## wurtzite AlN co-doped with Zn (16.7% of cation sites) and Zr (16.7% of cation sites), (0001) film at +1% biaxial strain, one quasi-random Al32Zn8Zr8N48 cell
r2SCAN+rVV10 results
effective coordination number of Al: 3.9
mean bond length of Al: 1.907 Å
effective coordination number of Zn: 3.9
mean bond length of Zn: 2.047 Å
effective coordination number of Zr: 4.0
mean bond length of Zr: 2.072 Å

## AlN:Lu (8.33 cat%), layered hexagonal structure with the layers fixed flat, clamped to the wurtzite phase's (0001) plane at +2% biaxial strain, one quasi-random Al44Lu4N48 cell
r2SCAN+rVV10 results
effective coordination number of Al: 3.9
mean bond length of Al: 1.880 Å
effective coordination number of Lu: 4.7
mean bond length of Lu: 2.123 Å
effective coordination number of N: 3.8
mean bond length of N: 1.890 Å

## SrTiO3 perovskite with 2 Al on Ti sites and 1 oxygen vacancy per 4 f.u., lowest arrangement found, stress-free, space group P4/mmm
r2SCAN+rVV10 results
remark: not checked against measurements
effective coordination number of Al: 4.9
largest displacement of Al from its ideal site: 0.20 Å
mean bond length of Ti: 1.961 Å
shortest bond of Ti: 1.894 Å
effective coordination number of Ti: 5.9
largest displacement of Ti from its ideal site: 0.05 Å

## In-substituted wurtzite AlN (8.33% cation-site substitution), (0001) film at -1% biaxial strain, one quasi-random Al44In4N48 cell
r2SCAN+rVV10 results
effective coordination number of Al: 4.0
mean bond length of Al: 1.885 Å
effective coordination number of In: 4.0
mean bond length of In: 2.096 Å
effective coordination number of N: 3.9
mean bond length of N: 1.893 Å

## Hf0.5Zr0.5O2:Al,Ga (antipolar Pbca, Al = 3.12% of cations, Ga = 3.12% of cations, compensating V_O = 1.56% of O sites), stress-free, one quasi-random Hf15Zr15AlGaO63 cell
r2SCAN+rVV10 results
effective coordination number of Al: 4.9
mean bond length of Al: 1.901 Å
effective coordination number of Hf: 6.8
mean bond length of Hf: 2.132 Å
effective coordination number of Zr: 6.6
mean bond length of Zr: 2.140 Å

## (Al, Nb) co-doped monoclinic ZrO2 (P21/c) with 12.5% Al and 12.5% Nb on the cation sites, stress-free, one quasi-random Zr24Al4Nb4O64 cell
r2SCAN+rVV10 results
effective coordination number of Al: 5.2
mean bond length of Al: 1.920 Å
effective coordination number of Zr: 6.5
mean bond length of Zr: 2.127 Å
effective coordination number of Nb: 6.1
mean bond length of Nb: 2.021 Å

## rock salt AlN with Ca on 12.5% of the cation sites and Zr on 12.5% of the cation sites, stress-free, one quasi-random Al36Ca6Zr6N48 cell
r2SCAN+rVV10 results
effective coordination number of Al: 5.5
mean bond length of Al: 2.055 Å
effective coordination number of Zr: 5.8
mean bond length of Zr: 2.178 Å
effective coordination number of Ca: 5.8
mean bond length of Ca: 2.276 Å

## germanium-doped zinc blende Al0.67Sc0.33N, 6.25% of cation sites, with vacancy compensation on 2.08% of cation sites, stress-free, one quasi-random Al28Sc16Ge3N48 cell
r2SCAN+rVV10 results
effective coordination number of Al: 4.0
mean bond length of Al: 1.908 Å
effective coordination number of Sc: 3.9
mean bond length of Sc: 2.072 Å
effective coordination number of Ge: 3.9
mean bond length of Ge: 1.875 Å

## Hf0.5Zr0.5O2 in the monoclinic P21/c phase with cation-site fractions of 6.25% Al and 6.25% Gd and a compensating O-site vacancy fraction of 3.12%, stress-free, one quasi-random Hf14Zr14Al2Gd2O62 cell
r2SCAN+rVV10 results
remark: a more distorted form of the stress-free monoclinic phase is lower
effective coordination number of Al: 4.9
mean bond length of Al: 1.904 Å
effective coordination number of Hf: 6.5
mean bond length of Hf: 2.118 Å
effective coordination number of Zr: 6.5
mean bond length of Zr: 2.132 Å

## cubic rocksalt (B1) AlN with 8.33% chromium substitution on the cation sublattice, stress-free, one quasi-random Al44Cr4N48 cell
r2SCAN+rVV10 results
remark: an electronic state is unsure
effective coordination number of Al: 6.0
mean bond length of Al: 2.020 Å
effective coordination number of Cr: 6.0
mean bond length of Cr: 2.055 Å
effective coordination number of N: 6.0
mean bond length of N: 2.023 Å

## B-substituted wurtzite Al0.75Sc0.25N (8.33% cation-site substitution), (0001) film at -2% biaxial strain, one quasi-random Al32Sc12B4N48 cell
r2SCAN+rVV10 results
effective coordination number of Al: 4.0
mean bond length of Al: 1.883 Å
effective coordination number of B: 2.9
mean bond length of B: 1.503 Å
effective coordination number of Sc: 3.9
mean bond length of Sc: 2.055 Å

## La-substituted wurtzite AlN (8.33% cation-site substitution), (0001) film at 0% biaxial strain, one quasi-random Al44La4N48 cell
r2SCAN+rVV10 results
effective coordination number of Al: 4.0
mean bond length of Al: 1.904 Å
effective coordination number of La: 4.1
mean bond length of La: 2.314 Å
effective coordination number of N: 3.7
mean bond length of N: 1.908 Å

## wurtzite AlN doped with Ca on 12.5% of cation sites and charge-compensated by vacancies on 4.17% of the N sites, stress-free, one quasi-random Al42Ca6N46 cell
r2SCAN+rVV10 results
effective coordination number of Al: 3.9
mean bond length of Al: 1.895 Å
effective coordination number of Ca: 3.4
mean bond length of Ca: 2.259 Å
effective coordination number of N: 3.7
mean bond length of N: 1.904 Å

## zinc blende Al0.75Sc0.25N with Ga on 16.7% of the cation sites, stress-free, one quasi-random Al28Sc12Ga8N48 cell
r2SCAN+rVV10 results
effective coordination number of Al: 4.0
mean bond length of Al: 1.907 Å
effective coordination number of Sc: 4.0
mean bond length of Sc: 2.065 Å
effective coordination number of Ga: 4.0
mean bond length of Ga: 1.958 Å

## wurtzite AlN with Mg on 16.7% of the cation sites and Si on 16.7% of the cation sites, (0001) film at -2% biaxial strain, one quasi-random Al32Mg8Si8N48 cell
r2SCAN+rVV10 results
effective coordination number of Al: 3.9
mean bond length of Al: 1.866 Å
effective coordination number of Mg: 3.9
mean bond length of Mg: 2.004 Å
effective coordination number of Si: 3.9
mean bond length of Si: 1.756 Å

## wurtzite AlN with O on 6.25% of the anion sites and compensating vacancies on 2.08% of the cation sites, (0001) film at +3% biaxial strain, Al47N45O3 cell
r2SCAN+rVV10 results
effective coordination number of Al: 4.0
mean bond length of Al: 1.910 Å
effective coordination number of N: 4.0
mean bond length of N: 1.914 Å
effective coordination number of O: 3.0
mean bond length of O: 1.836 Å

## Zr-substituted wurtzite AlN (cation-site fraction 6.25%) with compensating cation vacancies (cation-site fraction 2.08%), (0001) film at +2% biaxial strain, one quasi-random Al44Zr3N48 cell
r2SCAN+rVV10 results
effective coordination number of Al: 4.0
mean bond length of Al: 1.910 Å
effective coordination number of Zr: 4.0
mean bond length of Zr: 2.078 Å
effective coordination number of N: 3.9
mean bond length of N: 1.916 Å

## Al0.67Sc0.33N:B (4.17 cat%), layered hexagonal structure with the layers fixed flat, stress-free, one quasi-random Al30Sc16B2N48 cell
r2SCAN+rVV10 results
effective coordination number of Al: 4.3
mean bond length of Al: 1.959 Å
effective coordination number of Sc: 4.7
mean bond length of Sc: 2.106 Å
effective coordination number of B: 2.5
mean bond length of B: 1.486 Å

## In-substituted wurtzite AlN (33.3% cation-site substitution), (0001) film at -1% biaxial strain, one quasi-random Al32In16N48 cell
r2SCAN+rVV10 results
effective coordination number of Al: 4.0
mean bond length of Al: 1.899 Å
effective coordination number of In: 4.0
mean bond length of In: 2.119 Å
effective coordination number of N: 3.7
mean bond length of N: 1.942 Å

## zinc blende AlN with O on 12.5% of the anion sites and compensating vacancies on 4.17% of the cation sites, stress-free, Al46N42O6 cell
r2SCAN+rVV10 results
effective coordination number of Al: 4.0
mean bond length of Al: 1.877 Å
effective coordination number of N: 4.0
mean bond length of N: 1.886 Å
effective coordination number of O: 2.8
mean bond length of O: 1.800 Å

## wurtzite AlN co-doped with Be (16.7% of cation sites) and Hf (16.7% of cation sites), stress-free, one quasi-random Al32Be8Hf8N48 cell
r2SCAN+rVV10 results
effective coordination number of Al: 4.0
mean bond length of Al: 1.893 Å
effective coordination number of Be: 3.6
mean bond length of Be: 1.809 Å
effective coordination number of Hf: 4.1
mean bond length of Hf: 2.042 Å

## polar orthorhombic (Pca21) Hf0.5Zr0.5O2 with Al on 12.5% of the cation sites, Si on 6.25% of the cation sites and compensating vacancies on 3.12% of the O sites, stress-free, one quasi-random Hf13Zr13Al4Si2O62 cell
r2SCAN+rVV10 results
remark: the polar phase is strongly distorted
effective coordination number of Al: 5.3
mean bond length of Al: 1.925 Å
effective coordination number of Hf: 6.0
mean bond length of Hf: 2.097 Å
effective coordination number of Zr: 6.3
mean bond length of Zr: 2.125 Å

## Gd-doped zinc-blende Al0.83Sc0.17N (2.08% of cations replaced), stress-free, one quasi-random Al39Sc8GdN48 cell
r2SCAN+rVV10 results
effective coordination number of Al: 4.0
mean bond length of Al: 1.904 Å
effective coordination number of Sc: 4.0
mean bond length of Sc: 2.063 Å
effective coordination number of Gd: 4.0
mean bond length of Gd: 2.207 Å

## (Al, Ta) co-doped rutile TiO2 with 1 Al and 1 Ta on Ti sites in 8 formula units, lowest arrangement found, (001) film at -2% biaxial strain, space group Cm
r2SCAN+rVV10 results
remark: not checked against measurements
effective coordination number of Al: 6
largest displacement of Al from its ideal site: 0.01 Å
mean bond length of Ta: 1.965 Å
shortest bond of Ta: 1.946 Å
effective coordination number of Ta: 6
largest displacement of Ta from its ideal site: 0.01 Å

## (Ca, Si) co-doped layered hexagonal AlN with 12.5% Ca and 12.5% Si on the cation sites, layers held flat, stress-free, one quasi-random Al36Ca6Si6N48 cell
r2SCAN+rVV10 results
effective coordination number of Al: 4.3
mean bond length of Al: 1.945 Å
effective coordination number of Si: 4.4
mean bond length of Si: 1.849 Å
effective coordination number of Ca: 4.8
mean bond length of Ca: 2.224 Å

## Sc-substituted wurtzite AlN (12.5% cation-site substitution), stress-free, one quasi-random Al42Sc6N48 cell
r2SCAN+rVV10 results
effective coordination number of Al: 4.0
mean bond length of Al: 1.897 Å
effective coordination number of Sc: 4.0
mean bond length of Sc: 2.056 Å
effective coordination number of N: 3.9
mean bond length of N: 1.909 Å

## vacancy-compensated Al-doped Pca2₁ Hf0.75Zr0.25O2, Al on 12.5% of cation sites and vacancies on 3.12% of O sites, stress-free, one quasi-random Hf21Zr7Al4O62 cell
r2SCAN+rVV10 results
effective coordination number of Al: 5.0
mean bond length of Al: 1.886 Å
effective coordination number of Hf: 6.2
mean bond length of Hf: 2.108 Å
effective coordination number of Zr: 6.5
mean bond length of Zr: 2.140 Å

## ZB AlN:Be,O (8.33% of cations replaced by Be, 8.33% of anions by O), stress-free, one quasi-random Al44Be4N44O4 cell
r2SCAN+rVV10 results
effective coordination number of Al: 4.0
mean bond length of Al: 1.881 Å
effective coordination number of Be: 3.0
mean bond length of Be: 1.715 Å
effective coordination number of N: 3.9
mean bond length of N: 1.869 Å

## AlN:Sc (33.3 cat%), layered hexagonal structure with the layers fixed flat, stress-free, one quasi-random Al32Sc16N48 cell
r2SCAN+rVV10 results
effective coordination number of Al: 4.6
mean bond length of Al: 1.976 Å
effective coordination number of Sc: 4.9
mean bond length of Sc: 2.108 Å
effective coordination number of N: 4.6
mean bond length of N: 2.013 Å

## Sc-substituted wurtzite AlN (16.7% cation-site substitution), stress-free, one quasi-random Al40Sc8N48 cell
r2SCAN+rVV10 results
effective coordination number of Al: 4.0
mean bond length of Al: 1.898 Å
effective coordination number of Sc: 4.0
mean bond length of Sc: 2.064 Å
effective coordination number of N: 3.9
mean bond length of N: 1.915 Å

## wurtzite Al0.67Sc0.33N with In on 16.7% of the cation sites, stress-free, one quasi-random Al24Sc16In8N48 cell
r2SCAN+rVV10 results
effective coordination number of Al: 4.0
mean bond length of Al: 1.912 Å
effective coordination number of Sc: 4.0
mean bond length of Sc: 2.085 Å
effective coordination number of In: 4.0
mean bond length of In: 2.140 Å

## Yb-doped zinc-blende AlN (33.3% of cations replaced), stress-free, one quasi-random Al32Yb16N48 cell
r2SCAN+rVV10 results
effective coordination number of Al: 4.0
mean bond length of Al: 1.919 Å
effective coordination number of Yb: 4.0
mean bond length of Yb: 2.182 Å
effective coordination number of N: 3.6
mean bond length of N: 1.965 Å